Calculated properties

We ran r2SCAN on FrRbK2OBr2 (I4mm) and found that its cell parameter a is 5.268 angstrom, its lattice parameter c is 17.82 angstrom, its mass density is 3.776 g/cm3, its average nearest-neighbour interatomic distance is 2.921 angstrom and its average nearest-neighbor distance around K (CN = 2) is 2.634 angstrom.
We ran HSE06 on Zn2HgCdS4 (Cm) (under 4 GPa pressure) and found that its cell parameter a is 14.49 angstrom, its unit cell dimension b is 3.908 angstrom, its lattice parameter c is 6.840 angstrom, its mass density is 5.519 g/cm3, its average nearest-neighbour interatomic distance is 2.361 angstrom and its smallest first-neighbour distance of mercury is 2.493 angstrom.
We ran r2SCAN on SnGe2Si5 (R3m) and found that its cell parameter a is 3.985 angstrom, its lattice parameter c is 39.14 angstrom, its mass density is 3.743 g/cm3 and its average nearest-neighbour interatomic distance is 2.396 angstrom.
We ran r²SCAN+D3(BJ) on PdSe2Br2Cl4 (P-1) (under 2 GPa pressure) and found that its cell parameter a is 4.992 angstrom, its unit cell dimension b is 5.895 angstrom, its lattice parameter c is 8.050 angstrom, its mass density is 4.184 g/cm3, its average nearest-neighbour interatomic distance is 2.247 angstrom and its smallest first-neighbour distance of chlorine is 2.156 angstrom.
When OsNO2F6 (Cmmm) (under 6 GPa pressure) is calculated with r²SCAN+D3(BJ), the cell parameter a is 6.241 angstrom, the unit cell dimension b is 6.613 angstrom, the lattice parameter c is 5.372 angstrom, the mass density is 5.245 g/cm3, the average nearest-neighbour interatomic distance is 1.647 angstrom and the mean distance between the osmium site and the 6 closest atoms is 1.877 angstrom.
We ran r2SCAN on Zn2HgMgSe4 (I-42m) and found that its cell parameter a is 5.819 angstrom, its lattice parameter c is 11.89 angstrom, its mass density is 5.541 g/cm3, its average nearest-neighbour interatomic distance is 2.505 angstrom and its average nearest-neighbor distance around Se (CN = 4) is 2.540 angstrom.
We ran r²SCAN+D3(BJ) on GaIn3Se2S2 (R3m) (+1% (0001) biaxial strain) and found that its cell parameter a is 3.914 angstrom, its lattice parameter c is 48.85 angstrom, its mass density is 4.890 g/cm3, its average nearest-neighbour interatomic distance is 2.547 angstrom, its smallest first-neighbour distance of sulfur is 2.532 angstrom and its first-shell S bond distance (max.) is 2.535 angstrom.
When InCdAsS (R3m) is calculated with HSE06, the cell parameter a is 4.254 angstrom, the lattice parameter c is 20.75 angstrom, the mass density is 5.120 g/cm3 and the average nearest-neighbour interatomic distance is 2.572 angstrom.
When Si3C2Ge (Imm2) is calculated with r2SCAN, the cell parameter a is 3.242 angstrom, the unit cell dimension b is 10.11 angstrom, the lattice parameter c is 4.808 angstrom, the mass density is 3.812 g/cm3 and the average nearest-neighbour interatomic distance is 1.985 angstrom.
When anti-CdI2-type Ti2O (P-3m1) is calculated with r2SCAN, the cell parameter a is 2.953 angstrom, the lattice parameter c is 4.810 angstrom, the mass density is 5.109 g/cm3, the average nearest-neighbour interatomic distance is 2.139 angstrom, the smallest first-neighbour distance of titanium is 2.139 angstrom and the first-shell Ti bond distance (max.) is 2.139 angstrom. In experiments on Ti2O (P-3m1), a = 2.96 Å (anti-CdI2 type, 298 K) and the density is 5 g/cm³ (hexagonal, X-ray density).
We ran r2SCAN on VTiHfN3 (P3m1) (+0.8% (0001) biaxial strain) and found that its cell parameter a is 3.091 angstrom, its lattice parameter c is 7.286 angstrom, its mass density is 8.796 g/cm3, its average nearest-neighbour interatomic distance is 2.139 angstrom, its smallest first-neighbour distance of hafnium is 2.187 angstrom and its first-shell Hf bond distance (max.) is 2.218 angstrom.
When Mo4W3Ta (Pmmm) (+0.75% (100) biaxial strain) is calculated with r2SCAN, the cell parameter a is 3.165 angstrom, the unit cell dimension b is 4.515 angstrom, the lattice parameter c is 9.036 angstrom, the mass density is 14.35 g/cm3, the average nearest-neighbour interatomic distance is 2.741 angstrom and the smallest first-neighbour distance of tungsten is 2.722 angstrom.